DFT results

r2SCAN+rVV10 gives the reaction Si-O + HF → Si-F + H-O of one molecule with one Si-O bond in a-SiOC (9 at.% C, H-free, Si42C10O64 supercell) (in the product structure for one 1.67 Å bond of the attacked SiO4 unit, selected for low transition-state energy, the leaving O bridging 2 Si at an angle of 133°) (remark: the glass is a bond-switching model) a distance between the attacked Si and the leaving O of 3.17 Å, a Si–F distance (attacked atom to the molecule's F) of 1.59 Å, a distance between the F of the molecule and the transferred H of 2.00 Å and an O···H distance (leaving atom to transferred atom) of 0.96 Å. r2SCAN+rVV10 gives the reaction Si-O + HBr → Si-Br + H-O of one molecule with one Si-O bond in OSG (SiCOH) with two methyl groups per three Si atoms (modeled as Si27C18O45H54) (single typical site, bond length 1.61 Å, target Si coordination: 4 O, leaving O coordination: 2 Si, bond angle at O: 145°, evaluated for the reaction product) (remark: the glass is a bond-switching model) a distance between the attacked Si and the leaving O of 3.61 Å, a Si–Br distance (attacked atom to the molecule's Br) of 2.19 Å, a distance between the Br of the molecule and the transferred H of 2.92 Å and an O···H distance (leaving atom to transferred atom) of 0.97 Å. r2SCAN+rVV10 predicts that the reaction Si-O + HF → Si-F + H-O of one molecule with one Si-O bond in amorphous SiO2 (OH/Si = 1/6, modeled as Si36O75H6) (single typical site, bond length 1.62 Å, target Si coordination: 4 O, leaving O coordination: 2 Si, bond angle at O: 142°, evaluated for the reaction product) (remark: the glass is a bond-switching model) has a distance between the attacked Si and the leaving O of 2.72 Å, a Si–F distance (attacked atom to the molecule's F) of 1.59 Å, a distance between the F of the molecule and the transferred H of 3.25 Å and an O···H distance (leaving atom to transferred atom) of 0.97 Å. r2SCAN+rVV10 gives the reaction Si-O + HF → Si-F + H-O of one molecule with one Si-O bond in densified amorphous SiO2 (at one 1.64 Å bond picked for a low product, with the attacked Si bonded to 4 O, and the leaving O to 2 Si at an angle of 123° to the bond, with the molecule beside it, before it reacts) (remark: the glass is a bond-switching model) a distance between the attacked Si and the leaving O of 1.65 Å, a Si–F distance (attacked atom to the molecule's F) of 2.43 Å, a distance between the F of the molecule and the transferred H of 0.96 Å and an O···H distance (leaving atom to transferred atom) of 2.25 Å. r2SCAN+rVV10 gives the reaction Si-O + HF → Si-F + H-O of one molecule with one Si-O bond in Si4O5N2 (amorphous) (in the pre-reaction complex at one 1.64 Å bond selected for its low-energy transition state, attacked Si coordinated to 3 O and 1 N, leaving O to 2 Si at 94° to that bond) (remark: a learned potential made the glass) a distance between the attacked Si and the leaving O of 1.66 Å, a Si–F distance (attacked atom to the molecule's F) of 3.18 Å, a distance between the F of the molecule and the transferred H of 0.96 Å and an O···H distance (leaving atom to transferred atom) of 1.62 Å. r2SCAN+rVV10 gives the reaction Si-O + HBr → Si-Br + H-O of one molecule with one Si-O bond in OSG (SiCOH) with a Si-CH2-Si to Si-O-Si ratio of 1:3 (Si32C16O48H32 cell) (state: TS, site: one bond picked for low E_TS, r = 1.63 Å, attacked Si coordination: 3 O + 1 C, leaving O coordination: 2 Si at 130° to the bond) (remark: the glass is a bond-switching model; the attacked bond doesn't fully break) a distance between the attacked Si and the leaving O of 1.86 Å, a Si–Br distance (attacked atom to the molecule's Br) of 2.69 Å, a distance between the Br of the molecule and the transferred H of 2.03 Å and an O···H distance (leaving atom to transferred atom) of 1.00 Å. r2SCAN+rVV10 predicts that the reaction Si-O + NH3 → Si-NH2 + H-O of one molecule with one Si-O bond in Si2N2O (amorphous) (at one 1.67 Å bond picked for a low product, with the attacked Si bonded to 2 O and 2 N, and the leaving O to 2 Si at an angle of 89° to the bond, in the product) (remark: a learned potential made the glass; other bonds change too) has a distance between the attacked Si and the leaving O of 3.93 Å, a Si–N distance (attacked atom to the molecule's N) of 1.74 Å, a distance between the N of the molecule and the transferred H of 4.00 Å and an O···H distance (leaving atom to transferred atom) of 0.97 Å. r2SCAN+rVV10 gives the reaction Si-O + H2O → Si-OH + H-O of one molecule with one Si-O bond in Si22C22O33H66 supercell representing low-k OSG (SiCOH) with one terminal methyl per Si (molecule in place ahead of cleavage of one typical 1.63 Å bond, between the attacked Si center with 3 O and 1 C ligands and a leaving O shared by 2 Si at an angle of 130 degrees) (remark: the glass is a bond-switching model) a distance between the attacked Si and the leaving O of 1.64 Å, a Si–O distance (attacked atom to the molecule's O) of 3.92 Å, a distance between the O of the molecule and the transferred H of 0.97 Å and an O···H distance (leaving atom to transferred atom) of 1.92 Å.